Crystal; Space group; Theory; Largest single-site spin moment (m_max) [μB]
NiGaO3; R-3; HSE03; 0.930